DFT results

With HSE, we obtain for the (100) facet of CuCd2InS4 (copper cadmium indium sulfide) [I-42m, no. 121] (14.1 Å thick) a theoretical band-gap energy of 1.75 eV.
With HSE, we obtain for Ga3AlPAs3 [P3m1, no. 156] a theoretical band-gap energy of 1.63 eV.
Calculations on Cd4ZnHgS6 (cadmium zinc mercury sulfide) [Cm, no. 8] with GGA-PBEsol yield a theoretical band-gap energy of 0.79 eV.
Calculations on the (001) facet of Y2GeSb [Cmcm, no. 63] (4.1 Å thick) with HSE yield a theoretical band-gap energy of 0.60 eV.
With HSE, we obtain for GaAl3PSb3 [R3m, no. 160] (remark: doubtful) a theoretical band-gap energy of 0.20 eV.
With GGA-PBEsol, we obtain for the (10-11) surface of PtPd3Cu3 [R-3] (11.0 Å film) a theoretical band-gap energy of 0.00 eV.
Calculations on the (110) surface of RbHgF2Br [P21/m] (3.9 Å film) with DFT-LDA yield a theoretical band-gap energy of 3.24 eV.
With r²SCAN, we obtain for the (11-20) facet of CaPdSeO6 [P312, no. 149] (5.0 Å thick) a theoretical band-gap energy of 0.94 eV.
With HISS+SOC, we obtain for the (110) facet of fluorite-type BaF2 (4.3 Å thick) a theoretical band-gap energy of 8.42 eV. Experimentally, bulk BaF2 (Fm-3m) has a band gap of 10.6 eV.
With HSE, we obtain for Heusler VNi2Al a theoretical band-gap energy of 0.00 eV. In the lab, it shows a band gap of 0 eV (Heusler, a metal, no gap).
With r²SCAN, we obtain for the (001) facet of rock-salt YSb (18.4 Å thick) a theoretical band-gap energy of 0.00 eV.
With WC, we obtain for the (100) facet of Na3GaI4 (sodium gallium iodide) [I4/mmm, no. 139] (6.4 Å thick) a theoretical band-gap energy of 2.83 eV.
With GGA-PBEsol, we obtain for the Zr-Cu-Au compound Zr2CuAu3 [P4mm, no. 99] a theoretical band-gap energy of 0.00 eV.
With GGA-PBEsol, we obtain for SrIrSi3 (strontium iridium silicide) [Fmm2, no. 42] a theoretical band-gap energy of 0.00 eV.
Calculations on Mg3Y3PtAgAl [P-6] with LAK yield a theoretical band-gap energy of 0.00 eV.
Calculations on NbSn2PtTe4Se4 [P2/m, no. 10] with SCAN yield a theoretical band-gap energy of 0.00 eV.